Computed values

| Compound | Symmetry | System | Theory | Remark | Result |
|---|---|---|---|---|---|
| Sn2CuNi | Pmma, no. 51 | neutral Cu vacancy defect, 32-atom cell, μ_i = μ_i(pure element) | GGA-PBEsol | - | formation energy 0.8 eV |
| AuCu3-type In3U | - | Al-on-In substitution, on 1 of 24 sublattice sites | r²SCAN | doubtful: it includes the strain energy of another functional's geometry | substitution energy 0.2 eV |
| Cu2AgPt | R-3m, no. 166 | (11-20)-oriented surface, 6.8 Å slab | r²SCAN | - | surface energy per unit area 1.6 J m-2 |
| PdPtMg3 | Cmcm, no. 63 | (110)-oriented surface, 8.8 Å slab | r²SCAN | - | near-Fermi-level density of states (DOS, window half-width ≈ 0.2 eV) 0.315 states/eV per atom |
| Al4Ni2RhRu | P4/mmm, no. 123 | Cu-on-Ru substitution, on 1 of 4 sublattice sites | MACE-MPA-0 (machine-learned potential) | - | substitution energy 1.1 eV |
| Ir2B3 | P63/mmc | (10-10) surface, 5.4 Å film | r²SCAN | - | surface energy per unit area 1.7 J m-2 |
| Nb2Ta8Zr | - | (001) film, approximately 7 Å thick, indexed in the unit cell of the ordered structure | HISS | - | calculated band gap 0.0 eV |
| A15 PdV3 | - | Pt-on-vanadium substitution, on 1 of 24 sublattice sites | r²SCAN | - | near-Fermi-level density of states (DOS, window half-width ≈ 0.4 eV) 1.184 states/eV per atom |
| Ni2AgIn2 | P3m1 | (11-20) surface, 8.6 Å film | vdW-DF3-opt1 | doubtful: it includes the strain energy of another functional's geometry | surface energy per unit area 1.2 J m-2 |
| V2Ti | - | (10-10) film, thickness of about 13 Å, with substitution of the outermost V by Nb | HSEsol | - | E_vac − E_F 4.0 eV |
| Cu2La2O5 | Pbam, no. 55 | Ge-on-Cu substitution, on 1 of 8 sublattice sites | GGA-PBEsol | - | near-Fermi-level density of states (DOS, window half-width ≈ 0.4 eV) 0.188 states/eV per atom |
| PbGe3Si4C4Sn4 | C2, no. 5 | - | HSE06 | - | calculated band gap 0.6 eV |